DFT-PBEsol run on YLiS2 (#164) finished: E_f = -1.9 eV/atom
DFT-PBEsol run on dolomite-type MgSrC2O6 finished: E_f = -2.2 eV/atom
PET-MAD-S 1.6 (machine-learned potential) run on Ga4NP2As (#6) finished: E_f = -0.4 eV/atom
DFT (LDA) run on Ba2GeSe4 (P21/m) (remark: doubtful: it includes the strain energy of another functional's geometry) finished: E_f = -1.4 eV/atom
DFT-HSE06 run on RuCoCaGe2 (#119) (remark: doubtful: it includes the strain energy of another functional's geometry) finished: E_f = -0.4 eV/atom
r2SCAN-L run on Al4PAs3 (#115) finished: E_f = -0.6 eV/atom
optB86b-vdW run on Ti5Pd (Cmmm) (remark: doubtful: it includes the strain energy of another functional's geometry) finished: E_f = -0.2 eV/atom
DFT-r2SCAN run on Al2Hf4CF (#164) finished: E_f = -0.8 eV/atom
r2SCAN+D3(BJ) run on Hf2ZrS3Se3 (#156) finished: E_f = -1.7 eV/atom
r2SCAN+D3(BJ)-ATM run on CdHg4SeTe4 (#160) finished: E_f = -0.3 eV/atom
DFT-PBEsol run on Mg2Sr3BaAsP3 (#8) finished: E_f = -1.0 eV/atom
DFT (LDA) run on Rh3P3I5F (#157) finished: E_f = -0.8 eV/atom